hydroxyl-covered wurtzite-type ZnO(0001) bearing 5.6 bridge-bonded OH groups per square nanometer, surface Zn atom (bonded to 4 O; 1.1 Å below the adsorbate-free surface's top heavy atom; one of 3 alike) beside reacted AlCl3 (split into AlCl2 (on O and Zn) and Cl (on Zn)), coverage 0.92 per nm² | HSE06 ΔSCF on r2SCAN+rVV10 geometries (remark: its lab check passed, but had no case like this; the slab has an unscreened polarization field; the slab's own field lowers the top's lines by roughly 0.2 eV against the substrate's; other products may be lower) | Zn 2p3/2 chemical shift referenced to the substrate's own Zn 2p3/2 line 0.50 eV